Simulation summary

DFT (r2SCAN) gives Cs2Pb(SeO3)2 (R-3m) an energy separation between the two highest valence bands of 0.54 eV.

r2SCAN+rVV10 predicts that K2PrErS4 (P2/m) has an energy separation between the two highest valence bands of 0.00 eV.

r2SCAN+rVV10 predicts that rhombohedral CaSrAsCl (#160) has an energy separation between the two highest valence bands of 0.00 eV.

DFT (r2SCAN) predicts that monoclinic Ag5PmBa2S6 (#12) has an energy separation between the two highest valence bands of 0.29 eV.

DFT (r2SCAN) gives orthorhombic Nb3O2Cl5 (#58) an energy separation between the two highest valence bands of 0.00 eV.

DFT (r2SCAN) gives K2AgAuO4 (Amm2) an energy separation between the two highest valence bands of 0.01 eV.

DFT (r2SCAN) gives monoclinic TiLiNaN2 (#12) an energy separation between the two highest valence bands of 0.08 eV.

r2SCAN+rVV10 gives tetragonal HfRb2I2Cl4 (#139) an energy separation between the two highest valence bands of 0.00 eV.

r2SCAN+rVV10 gives K6PdAs2 (R-3m) an energy separation between the two highest valence bands of 0.00 eV.

r2SCAN+rVV10 predicts that triclinic C8H11Br3Ti (#2) has an energy separation between the two highest valence bands of 0.01 eV.

r2SCAN+rVV10 gives C6H14Bi2I8N2O4S2 (P21) an energy separation between the two highest valence bands of 0.00 eV.

r2SCAN+rVV10 gives orthorhombic CdCa2Sb2 (#62) an energy separation between the two highest valence bands of 0.11 eV.